Calculated properties

An O atom (bonded to 3 Ga; 2.47 Å from the defect) at an O vacancy with two H 2.7 and 4.2 Å away (charge +2; as one H on metal and a hydroxyl; the missing O was bonded to 3 Ga; the metals nearest to the vacant site are Ga at 2.0 Å, Ga at 2.1 Å, Ga at 2.4 Å, Ga at 2.8 Å and Ga at 3.4 Å) in amorphous Ga-Zn-O with Ga:Zn = 5:1 was studied in LAK on r2SCAN geometries (remark: such values missed their lab check; a learned potential made the glass), where its quadrupole coupling C_Q of ¹⁷O equals 5.13 MHz.

An O atom (bonded to 2 In and 1 Ga at 1.86 to 2.19 Å) in In-Ga-Zn oxide (amorphous, 3:1:1 metal atomic ratio) (defect-free, quenched sample 8) was studied in DFT-r2SCAN (remark: such values missed their lab check; a learned potential made the glass), where its quadrupole coupling C_Q of ¹⁷O equals 5.30 MHz and its field-gradient asymmetry η equals 0.55.